Computed values

We ran mBEEF on RaMoF6 (R-3m, rhombohedral) (-2% (11-20) biaxial strain) and found that its magnetic moment is 0.25 Bohr magnetons per atom.

We ran hybrid DFT (HSE06) on Mo2VSe2Te4 (P3m1) and found that its magnetic moment is 0.12 Bohr magnetons per atom.

We ran DFT (r2SCAN) on Ag3InSnBi (R3) (+4.5% shear strain between [0001] and [1-100]) (remark: doubtful: the cells may differ in a second way, such as a distortion that only some of them made, so their differences needn't come from the stated change) and found that its ΔE vs. the undeformed cell is -0.537 meV per atom and its shearing stress is 0.075 GPa.

When AgIn3As2Te2 (P-4m2, tetragonal) (+1.5% shear, axes [001] and [100]) is calculated with DFT (LDA), the calculated band gap E_g is 0.00 eV.

We ran DFT (r2SCAN) on Sr3VN3 (Cmcm, orthorhombic) and found that its effective mass of electrons is 0.97 m₀.

When C20H20AsF6O4S12 (P-1) (at 3 GPa) is calculated with r²SCAN+D3(BJ), the calculated band gap E_g is 0.00 eV.

When InAlAs2 (P3m1, trigonal) (fixed GaAlAs2 cell) is calculated with hybrid DFT (HSE06), the calculated lowest direct band-gap energy E_dir is 1.502 eV.

We ran DFT-PBEsol on InGaAl8As4P6 (Pm) and found that its calculated lowest direct band-gap energy E_dir is 1.272 eV.